When the (100) facet of InBa2O3F (#129) (4.2 Å film) is calculated with sX-LDA, the valence band maximum below the vacuum level is 5.4 eV.
We ran r2SCAN on the (100) facet of Al2SSe2 (#44) (11.4 Å film) and found that its valence band maximum below the vacuum level is 6.6 eV.
We ran LDA on a two-dimensional crystal of ordered PdSe0.5S1.5 (#7) (2 layers) and found that its valence band maximum below the vacuum level is 5.2 eV.
When the Sn_{Hf} defect (12-fold site) in a sheet of HfSTe (1 in 12) is calculated with HSE06 (remark: doubtful), the valence band maximum below the vacuum level is 5.2 eV.
We ran MS-PBEl on the (11-20) surface of KInSbH (R3m) (11.3 Å film) and found that its valence band maximum below the vacuum level is 3.9 eV.
We ran PBEsol on the (11-20) facet of SnCu2Sr (#166) (4.4 Å film) and found that its valence band maximum below the vacuum level is 3.3 eV.
When the (010) facet of Au2CsP (#63) (21.6 Å film) is calculated with HSE12s, the valence band maximum below the vacuum level is 3.5 eV.
When the (100) surface of Si3Ge2Sn (I-4m2) (8.0 Å film, hydrogen-capped) is calculated with r2SCAN, the valence band maximum below the vacuum level is 4.5 eV.
We ran LDA on the (11-20) facet of SnYCsCl6 (#149) (14.3 Å film) and found that its valence band maximum below the vacuum level is 6.5 eV.
When the (100) facet of In3P2As (#31) (8.4 Å film) is calculated with PBEsol, the valence band maximum below the vacuum level is 5.1 eV.
When the (001) facet of TaAgSrS4 (#11) (7.7 Å film) is calculated with HISS+SOC, the valence band maximum below the vacuum level is 6.6 eV.
We ran PBEsol on the (110) facet of ordered Sn0.25Ge0.75 (#25) (7.1 Å film, hydrogen-capped) and found that its valence band maximum below the vacuum level is 5.0 eV.
We ran rVV10 on a two-dimensional crystal of PtSnO4 (#12) (3 layers) and found that its valence band maximum below the vacuum level is 7.5 eV.
When the Pb_{Sn} defect in a sheet of PtSnHfSe6 (1 in 4) is calculated with r2SCAN+rVV10, the valence band maximum below the vacuum level is 6.1 eV.
We ran r2SCAN+D4 on the (100) facet of ordered InAs0.2Sb0.8 (#82) (15.2 Å film) and found that its valence band maximum below the vacuum level is 4.5 eV.
When the (100) facet of SnK2Br4 (#12) (6.2 Å film) is calculated with HSEsol, the valence band maximum below the vacuum level is 5.6 eV.